Computed values

r²SCAN+U+rVV10 predicts that Ge₂VI₆ (C2/m) has a nearest-neighbour V–I distance of 2.87 Å and a nearest-neighbour Ge–I distance of 2.98 Å.